DFT results

1. a-SiO2 (4.1 OH/nm²), reaction O-H* + Hf(MeCp)2Me(OMe) → O-Hf(MeCp)2(OMe)* + CH4 (Hf(MeCp)2Me(OMe) = methoxo(methyl)bis(methylcyclopentadienyl)hafnium) at a full inhibitor layer of bis(dimethylamino)dimethylsilane (bound by SiMe2(NMe2)2 + H* → SiC4H12N* + C2H7N; 2.1 per nm²), lateral cell area 1.45 nm², under 10 Pa of gas: transition-state theory on ωB97M-V//r2SCAN+rVV10 (remark: not checked against measurements; one patch of a glass that a learned potential made; the slab has a lower form; with estimated vibrations) Arrhenius activation energy of the reaction from the adsorbed state (250 °C) 1.57 eV, log10 of the rate constant of the reaction from the adsorbed state in s⁻¹ (250 °C) -2.3, log10 of the reverse rate constant in s⁻¹ (250 °C) 3.2, log10 of the reaction probability per collision (250 °C) -12.0